| compound | theory | remark | log10 k_des (s⁻¹) at 200 °C | log10 k_des (s⁻¹) at 300 °C | log10 k_des (s⁻¹) at 400 °C |
|---|---|---|---|---|---|
| BH2N(CH3)2 adsorbed on Mo(110) | detailed balance with unit sticking on RPBE//rev-vdW-DF2 | the same calculation in rev-vdW-DF2 missed its lab check on binding energies | 3.9 | 6.4 | 8.1 |
| Mo(C₆H₆)₂(ads) on Si-terminated MoSi₂(112), tetragonal phase | detailed balance with unit sticking on optB88-vdW//rev-vdW-DF2 | the same calculation in rev-vdW-DF2 missed its lab check on binding energies | 5.5 | 7.4 | 8.7 |
| POF3 adsorbed on Ru(0001) | detailed balance with unit sticking on rev-vdW-DF2 | this method missed its lab check on binding energies; some starts fell apart, so it may be short-lived | 6.8 | 8.4 | 9.5 |